Compound; Space group; Functional; Exfoliation energy [meV/Å²]; Exfoliation energy [meV/atom]; Layer ionisation energy [eV]
GaTe; R-3m; r²SCAN+rVV10; 15.2; 55; 5.49